Computed values

Sr3TeS2 [P-3m1] | r2SCAN+rVV10 | rms vibrational amplitude of strontium along a single axis at T = 0 K: 0.043 angstrom | rms vibrational amplitude of tellurium along a single axis at T = 0 K: 0.039 angstrom | rms vibrational amplitude of sulfur along a single axis at T = 0 K: 0.055 angstrom
rhombohedral InSbTe3 [R3m, No. 160], calculated at 300 K | r2SCAN+rVV10 | frequency at 50% cumulative lattice thermal conductivity for 100 nm grains: 33 cm-1 | frequency at 90% cumulative lattice thermal conductivity for 100 nm grains: 85 cm-1
PtTiO4 [I41md], holes | r2SCAN with spin–orbit coupling (remark: The undoped crystal's own electrons and holes change the coefficient by 10 μV/K or more up to 10¹⁹ per cm³ at 900 K, and the second set's often at heavier doping and lower temperature too. Those values hang on the gap, and on giving electrons and holes the same relaxation time. r2SCAN usually makes a gap too narrow. HSE06 gives these bands a gap of 2.34 eV) | S (300 K, doping 1e+18 cm⁻³): 636 μV K⁻¹ | S (300 K, doping 1e+19 cm⁻³): 438 μV K⁻¹ | S (300 K, doping 1e+20 cm⁻³): 244 μV K⁻¹ | S (300 K, doping 1e+21 cm⁻³): 85 μV K⁻¹
monoclinic Ga2Al2GeO8 [C2/m, No. 12] | DFT (r2SCAN) | vibrational Helmholtz free energy at 50 K: 83 meV/atom | vibrational Helmholtz free energy at 100 K: 82 meV/atom | vibrational Helmholtz free energy at 200 K: 77 meV/atom | vibrational Helmholtz free energy at 298 K: 65 meV/atom | vibrational Helmholtz free energy at 600 K: -3 meV/atom | vibrational Helmholtz free energy at 1000 K: -147 meV/atom
HoBi2O4Cl [P4/mmm], holes | r2SCAN with spin–orbit coupling | S (300 K, doping 1e+18 cm⁻³): 580 μV K⁻¹ | S (300 K, doping 1e+19 cm⁻³): 382 μV K⁻¹ | S (300 K, doping 1e+20 cm⁻³): 195 μV K⁻¹ | S (300 K, doping 1e+21 cm⁻³): 80 μV K⁻¹
Zn2TiO4 [Imma], holes | r2SCAN with spin–orbit coupling | S (900 K, doping 1e+18 cm⁻³): 750 μV K⁻¹ | S (900 K, doping 1e+19 cm⁻³): 552 μV K⁻¹ | S (900 K, doping 1e+20 cm⁻³): 357 μV K⁻¹ | S (900 K, doping 1e+21 cm⁻³): 185 μV K⁻¹
trigonal barium bismuth platinum oxide (BaBiPtO6) [P312, No. 149] | DFT (r2SCAN) | average frequency weighted by the Ba partial VDOS: 85 cm-1 | average frequency weighted by the Bi partial VDOS: 128 cm-1 | average frequency weighted by the Pt partial VDOS: 186 cm-1 | average frequency weighted by the O partial VDOS: 394 cm-1
γ′-GaSe | hybrid DFT (HSE06) | high-frequency relative permittivity: 6.63 | refractive index (RI): 2.58 | birefringence: 0.319 | reflectance in the transparent region below the gap: 0.194 | electronic polarisability: 7.66 Å³ per formula unit; vs measured: GaSe (P-6m2): size of the birefringence = 0.34; GaSe (phase not stated): electronic permittivity = 6.55, refractive index = 2.94 (at 589 nm)
rhombohedral Sn3(PO4)F3 [R3, No. 146], holes | HSE06 with spin–orbit coupling | maximum PF/τ at 300 K: 21 ×10¹⁰ W/(m K² s) | maximum PF/τ at 600 K: 32 ×10¹⁰ W/(m K² s) | maximum PF/τ at 900 K: 36 ×10¹⁰ W/(m K² s)
monoclinic lithium tantalum oxide (Li5TaO5) [C2/m, No. 12] | DFT (r2SCAN) | vibrational Helmholtz free energy at 50 K: 73 meV/atom | vibrational Helmholtz free energy at 100 K: 72 meV/atom | vibrational Helmholtz free energy at 200 K: 66 meV/atom | vibrational Helmholtz free energy at 298 K: 53 meV/atom | vibrational Helmholtz free energy at 600 K: -22 meV/atom | vibrational Helmholtz free energy at 1000 K: -176 meV/atom
orthorhombic CsBF4 [Pnma, No. 62] | DFT (r2SCAN) | centre of the most intense infrared absorption band: 1018 cm-1 | integrated IR intensity (strongest peak): 635 km/mol | total intensity of the IR-active modes: 2034 km/mol | highest LO frequency of the IR-active modes: 1154 cm-1
zircon-type PrCrO4 | r2SCAN+U | formation energy: -2.7 eV per atom
hexagonal sodium osmium oxide (Na2OsO4) [P-62m, No. 189], CB electrons | r2SCAN with spin–orbit coupling (remark: The undoped crystal's own electrons and holes change the coefficient by 10 μV/K or more up to 10¹⁸ per cm³ at 300 K, up to 10²⁰ at 600 K and up to 10²¹ at 900 K, and the second set's often at heavier doping and lower temperature too. Those values, of which some even have their sign reversed, hang on the gap, and on giving electrons and holes the same relaxation time. r2SCAN usually makes a gap too narrow. HSE06 gives these bands a gap of 1.79 eV; The electrons are so heavy that they may hop rather than move in bands, which the calculation assumes) | S (600 K, doping 1e+18 cm⁻³): 514 μV K⁻¹ | S (600 K, doping 1e+19 cm⁻³): 457 μV K⁻¹ | S (600 K, doping 1e+20 cm⁻³): -280 μV K⁻¹ | S (600 K, doping 1e+21 cm⁻³): -261 μV K⁻¹
Cd(CH4N2S)2(SCN)2 [P-1] | r2SCAN+rVV10 | phonon cutoff frequency: 3556 cm-1 | highest long-wavelength LO phonon frequency ωLO: 3556 cm-1 | phonon band centre: 939 cm-1 | θD (from mean phonon frequency): 1801 K | largest gap in the phonon spectrum: 1222 cm-1 | ZPE: 174.6 meV/atom
trigonal K3Sc(PO4)2 [P-3, No. 147] | DFT (r2SCAN) | ε(0): 10
wurtzite BP [P63mc, No. 186] | HSE06 with spin–orbit coupling | S (undoped, τ ∝ 1/DOS, 900 K): -133 μV K⁻¹